Task: estimate the r2SCAN+rVV10 result for Ga(010)/bixbyite-type Sc2O3(110) (remark: this method failed a lab check: a work of adhesion's change between two substrates).
Answer: work of interfacial separation per unit area 0.870 J/m^2, Wad (capped at 2γ_metal) 0.875 J/m^2 and equilibrium contact angle 110 deg

Q: What does r2SCAN+rVV10 give for Ag(111) on HfO2(101) (tetragonal zirconia structure) (remark: this method failed a lab check: a work of adhesion's change between two substrates)?
A: The work of interfacial separation per unit area is 0.680 J/m^2, the Wad (capped at 2γ_metal) is 0.678 J/m^2 and the equilibrium contact angle is 117 deg.